Calculated properties

With r²SCAN, we obtain for Zn₄HgPt₅ in P4/mmm, tetragonal a density of 16.07 g/cc, a decomposition energy ΔE_d (compound minus competing phases) of 23 meV atom⁻¹, a cohesive energy of 3.96 eV/atom and a DOS at the Fermi level of 0.22 per eV per atom.

With r²SCAN, we obtain for Ni₃Fe₇ in C2/m, monoclinic a density of 8.17 g/cc, a decomposition energy ΔE_d (compound minus competing phases) of 39 meV atom⁻¹, a cohesive energy of 4.70 eV/atom and a DOS at the Fermi level of 0.68 per eV per atom.